DFT results

r2SCAN run on SiC (F-43m), V on Si's site at the C core of the Lomer edge dislocation, Burgers vector 1/2⟨110⟩, line along ⟨110⟩, glide plane (001), core structure: 5/7 ring, one defect per 12.3 Å of line (remark: the crystal between the cell's cores is strongly sheared) finished: distance from V to its nearest atom (at the core, charge 0) = 2.01 Å, Löwdin charge of V (at the core, charge 0) = 1.17 e, Hirshfeld moment of V (at the core, charge 0) = 1.02 μB, distance of its best site from the core's centre (charge 0) = 3.1 Å, excess Voronoi volume of its best site in the clean core (charge 0) = 19.8 %